DFT results

Within RPBE-D3//r²SCAN+rVV10, MeOH adsorbed on bare tetragonal SrTiO3(001), SrO-ended (coverage 0.83 per nm², reacted: split into CH3O (on Sr) and H (on O), 1 O-H bond opened) (remark: not checked against measurements; the real surface's reconstruction is left out) is found to have a reactive adsorption energy E_ads vs. gas-phase adsorbate (more negative = stronger binding) of -1.44 eV.
Zr(CH3C(CH2)CH3)Cl3 adsorbed on Al-terminated D023-ZrAl3(110) was studied in RPBE//rev-vdW-DF2 (remark: the same calculation in rev-vdW-DF2 missed its lab check), where its formation energy taking Zr(s), CH₄(g), HCl(g) and H₂(g) as the reference states equals -1.34 eV.
Within PBE0-D3(BJ)/SMD//B3LYP-D4, the aqueous cleavage of the Si-O bond of SiF3-OSi(OH)3 (a cluster model of SiO2) by H3PO4 with H3O⁺ (3 further explicit waters, etchant at 1 mol/L, its parts already together, associative path) (remark: this method missed its lab check) is found to have a G(reactant complex) − G(separated reactants) at 25 °C of 25.9 kJ mol⁻¹, a Gibbs free energy of the first intermediate (adduct) relative to the separated reactants at 25 °C of 24.0 kJ mol⁻¹, a free energy of the second transition state (formation of the Si–O bond) relative to the isolated reactants at 25 °C of 47.8 kJ mol⁻¹, a ΔG(INT3, adduct) vs. separated reactants at 25 °C of 56.5 kJ mol⁻¹ and a G(TS4) − G(separated reactants) for Si-O cleavage at 25 °C of 61.5 kJ mol⁻¹.
the reaction Mo(CH2CHCH2)Cp(CO)2* + O* → Mo(CH2CHCH2)Cp(CO)* + CO2* on Mo(321) precovered with 10.8 O per nm² (simulation cell of 1.67 nm² in the surface plane) was studied in harmonic transition-state theory on r²SCAN+rVV10//rev-vdW-DF2 (remark: the same calculation in rev-vdW-DF2 missed its lab check on clean surfaces' barriers; an adsorbed state may be short-lived; it may split as it lands; the barrier may be far too high, as the path may not begin at the reactant's lowest pose; the layer rearranges into a higher form than its reference, and a lower one may exist; only an estimate, as no saddle converged; may be too fast, as any rise to the separated fragments isn't counted), where its log10 of the forward reaction rate per site in s⁻¹ at unit coverages and 200 °C equals -14.5, its log10 of the forward reaction rate per site in s⁻¹ at unit coverages and 300 °C equals -9.9 and its log10 of the forward reaction rate per site in s⁻¹ at unit coverages and 400 °C equals -6.7.
NiSi (MnP-type), (011) twin boundary, Co on Ni site (replacing the least crowded nickel atom, one solute atom for every 0.66 nm²) was studied in r2SCAN (remark: not checked against measurements), where its E_seg relative to a substitutional site in bulk NiSi (negative if bound) equals 0.18 eV.
A Mg dopant on a Pb site (Mg_Pb) in rock-salt lead monoselenide was studied in HSE06 (remark: this method missed its lab check), where its sole stable charge state equals 0.00 e.
The complex formed by a Ga dopant on an Al site and a N vacancy defect (Ga_Al–Vac_N) in wurtzite aluminium nitride (space group P6₃mc, hexagonal) (charge 0, spin 1/2, about C1 symmetry, nucleus: Al with 3 N at 1.89 to 1.91 Å, 2.96 Å from the atom with the most spin) was studied in DD-PBE0 on HSE06 geometries (remark: rough, as it's sensitive to the k-mesh; the isotropic part lacks core polarization), where its a_iso(²⁷Al) equals -27.1 MHz and its ²⁷Al dipolar hyperfine coupling b (A∥ = a_iso + 2b) equals 3.61 MHz.
Within LC-ωPBE-D3(BJ)/SMD//B3LYP-D4, aqueous etching of the Si–O linkage of the cluster Si(OH)₃-OC₂H₅, a model of deposited SiO₂, by H₃PO₄ (microsolvated by 3 extra waters, 1 mol/L etchant, associative route) (remark: this method missed its lab check) is found to have an activation free energy at 25 °C (largest rise from the reactants or any earlier minimum) of 59.3 kJ mol⁻¹ and a log10 k (Eyring, per bond, k in s⁻¹, 25 °C, 1 M etchant) of 2.4.
Within r2SCAN, a free-standing 3.03 nm thick (111) film of cubic AlOs (space group Pm3̄m, cubic) (35-atomic-layer slab, Al termination on both surfaces, 300 K, current ∥ [101̄], atomic-sphere projection) is found to have a fraction of the ballistic conductance carried by layer 1 from the top (Al) of 0.7 %, a fraction of the ballistic conductance carried by layer 2 from the top (Os) of 6.5 %, a fraction of the ballistic conductance carried by layer 3 from the top (Al) of 0.2 %, a fraction of the ballistic conductance carried by layer 4 from the top (Os) of 5.4 %, a fraction of the ballistic conductance carried by layer 5 from the top (Al) of 0.1 % and a fraction of the ballistic conductance carried by layer 6 from the top (Os) of 5.5 %.
The complex formed by a Mo dopant on an In site and a Si dopant on an In site (Mo_In–Si_In) in bixbyite diindium trioxide (space group Ia3̄, cubic) (charge +2, spin 1, on the In site with 6 O at a mean 2.19 Å and the In site with 6 O at a mean 2.19 Å, about C1 symmetry, nucleus: Mo with 6 O at 1.92 to 2.27 Å, part of the defect and with the most spin) was studied in r²SCAN on HSE06 geometries (remark: transition-metal guests' couplings missed their lab check; the orbital term is left out, and may be large), where its a_iso for molybdenum-95 equals 70.2 MHz and its anisotropic ⁹⁵Mo hyperfine constant b (A∥ = a + 2b) equals -10.1 MHz.
an O vacancy near the interface of amorphous Al₂O₃ on cubic bixbyite In₂O₃(001) (0.1 Å into the a-Al₂O₃ from interface 1) was studied in r2SCAN (remark: one site in one model; one charge is only metastable; a nearby site is lower; a lower state of another sort isn't counted; includes a wider rearrangement of the stack; a lower structure may be missing; the same calculation in HSE06 missed its lab check), where its ε(+2/0) − E_VBM of bixbyite In₂O₃ equals 1.78 eV.
Within PBEsol on HSE06 geometries, interstitial Pt in alpha-Al2O3 (space group R-3c) (charge -1, spin 1/2, about C1 symmetry, nucleus: Pt with 3 O at 2.15 to 2.24 Å and 4 Al at 2.29 to 2.31 Å, part of the defect and with the most spin) (remark: transition-metal guests' couplings missed their lab check; this charge is never the stable one) is found to have an isotropic hyperfine interaction a_iso with platinum-195 of 16852 MHz and a b(¹⁹⁵Pt) (A∥ = a_iso + 2b) of 55.0 MHz.
a Ge dangling bond (backed by three Ge) with added SH near the interface of HfO2 on Ge(001) (0.6 Å into the Ge from interface 2, the lower (001) face of Ge against HfO2) was studied in HISS (remark: one site in one model; the site was built around H, so may be tight; a lower structure may be missing; the passivant also bonds to other atoms; includes a wider rearrangement of the stack; a nearby site is lower; a lower state of another sort isn't counted; its depth differs with its charge; not checked against measurements), where its passivation reaction energy (negative if exothermic) exchanging atoms with orthorhombic S8 and H2 molecules (Fermi level at mid-gap of Ge) equals -1.79 eV and its defect passivation energy with H₂S as the reactant and 1/2 H₂ as the byproduct (Fermi energy at the center of the germanium bandgap, negative if exothermic) equals -1.29 eV.
Within PBEsol ΔSCF on r²SCAN+rVV10 geometries, a C atom (in C4H10AlO; bonded to H, O and 2 C) of the adsorbed product of the step O-H* + AlMe2(OiPr) → O-AlMe(OiPr)* + CH4 on hydroxylated (1̄11) surface of monoclinic HfO₂ (2.3 terminal OH/nm², 2.3 bridging OH/nm², 2.3 H₂O/nm²) (coverage = 0.76/nm2) (remark: not checked against measurements; the product may have lower forms) is found to have a C 1s CLS (zero at C attached to H, O and 2 C in gas-phase Me2AlOiPr) of -0.54 eV.
Within r²SCAN+rVV10, the reaction Ca-O + H2 → Ca-H + H-O of one molecule with one Ca-O bond in CaMgSi₂O₆ glass (one representative bond (d = 2.36 Å), attacked Ca with 6 O neighbours, leaving O with 1 Si, 1 Mg and 1 Ca neighbours at 104° and 129° to the bond) (remark: a learned potential made the glass) is found to have a calculated Eg (Γ point, unreacted cell without the molecule) of 4.42 eV and a calculated zone-centre energy gap of the cell before the neighbouring molecule reacts of 4.50 eV.
the polar Pca2₁ phase of ZrO₂ with 6.25 cat.% Pr and compensating vacancies on 1.56% of O sites (zero stress, one Zr₃₀Pr₂O₆₃ SQS supercell, coherent switching, oxygen moving across the cation planes, Pbcm pathway) was studied in HSE06 on r²SCAN+rVV10 geometries (remark: not checked against measurements), where its transition-state energy for polarization switching, relative to the initial polar state equals 153.3 meV per formula unit.
one Ca atom on free-standing monolayer 1H-WS2 with two neighbouring S vacancies in the upper face was studied in HSE06+rVV10 on r²SCAN+rVV10 geometries (remark: the same calculation in r2SCAN+rVV10 missed its lab check), where its saddle-point energy for permeation relative to the free atom equals 3.67 eV and its transition-state energy for passing through the sheet, relative to an adatom on the pristine sheet equals 4.63 eV.
La-doped ferroelectric HfO₂ (Pca21, 12.5% cation substitution, 3.12% of O sites vacant for charge compensation) with dopants filling adjacent (001) cation planes one after another (unstressed Hf₂₈La₄O₆₂ supercell, single-domain, long axis labelled 1, positive 3 along the polarization relative to the fluorite parent phase) was studied in r²SCAN+rVV10 (remark: not checked against measurements; the polar phase is strongly distorted), where its C11 equals 369 GPa, its C22 equals 396 GPa, its C33 equals 357 GPa, its C23 equals 132 GPa, its C13 equals 118 GPa and its C12 equals 147 GPa.
A Zn atom (bonded to 4 O; 3.58 Å from the defect) at an O vacancy holding one H (charge +1; as H on metal; the missing O was bonded to 1 In, 1 Ga and 1 Zn; nearest metals Ga at 1.9 Å, In at 2.1 Å, Zn at 2.2 Å, Ga at 3.5 Å and Zn at 3.6 Å) in amorphous In-Ga-Zn oxide (In:Ga:Zn = 1:4:1) was studied in r2SCAN (remark: not checked against measurements; a learned potential made the glass; without the cell's charged background, about 0.2 eV higher per unit of positive charge; with the core hole its sign may differ), where its initial-state Zn 1s binding energy relative to the average for zinc in the defect-free film equals 0.12 eV and its initial-state zinc 1s core-electron binding energy minus that of the same atom without the defect equals 0.04 eV.
A Pd dopant on a Zn site (Pd_Zn) in wurtzite zinc monoxide (charge +1, spin 3/2, about C3v symmetry, nucleus: Zn with 4 O at 1.96 to 2.01 Å, 3.29 Å from the atom with the most spin, mean of 3 alike) was studied in HSE06, where its ⁶⁷Zn quadrupolar coupling constant CQ equals 9.46 MHz, its EFG asymmetry (Vxx − Vyy)/Vzz equals 0.11, its net unpaired spin inside the atomic Voronoi polyhedron equals 0.003 electrons, its spin-up minus spin-down s occupation in the atom's PAW sphere equals -0.001 electrons and its d-orbital spin population in the atom's PAW sphere equals 0.004 electrons.
The complex formed by a Mg dopant on a Zr site and a Si dopant on a Zr site (Mg_Zr–Si_Zr) in monoclinic zirconium(IV) oxide (charge -1, spin 1/2, about C1 symmetry, nucleus: Mg with 7 O at 2.04 to 2.42 Å, part of the defect, 4.79 Å from the atom with the most spin) was studied in r²SCAN on HSE06 geometries (remark: this charge is never the stable one; the isotropic part lacks core polarization), where its isotropic hyperfine constant a(²⁵Mg) equals -0.08 MHz and its axial component b of the ²⁵Mg hyperfine tensor (A∥ = A_iso + 2b) equals -0.10 MHz.
Within r²SCAN+rVV10, a surface Al atom (bonded to 6 Ru and 3 Al, and to Ni of the adsorbate; 0.1 Å below the adsorbate-free surface's top heavy atom; one of 2 alike) beside intact adsorbed NiCp2 on bare RuAl(110) (coverage 1.00 per nm²) (remark: partly dissociated, with a bond stretched by over 18%) is found to have a smallest bond length d(Al–Ru) of 2.49 angstrom, a distance from Al to its farthest bonded Ru neighbor of 2.63 angstrom, a minimum bond distance r_min(Al–Al) of 2.88 angstrom, a maximum Al–Al bond length of 2.92 angstrom and a r(Al_surf–Ni_ads) of 2.42 angstrom.
Within DD-PBE0 on r²SCAN geometries, Ni_i in amorphous ZrSiO₄ (q = +1 e, Fermi level in mid-gap, arithmetic mean over the global-minimum sites of the cells) (remark: not checked against measurements; a learned potential made the glass) is found to have a solution energy with a gas-phase Ni atom as reference of -3.55 eV.
the gas-phase ligand exchange Ir(Me-amd)(CO)2 + Al(CH3)3 → Ir(CH3)(CO)2 + Al(Me-amd)(CH3)2 (Me-amd: N,N'-dimethylacetamidinate) was studied in PW6B95-D3(BJ)//ωB97X-D3(BJ) (remark: not checked against measurements; one step's saddle wasn't found in DFT), where its enthalpy of the singlet transition state for step 1 of 2 relative to the separated reactants at 298 K equals -31.8 kJ mol⁻¹.